{"compound": "PtSnS4", "space_group": "P2/m", "method": "RPA@r²SCAN", "energy of mixing from SnS2 and PtS2 in the P-3m1 structure [meV/atom]": -18.76}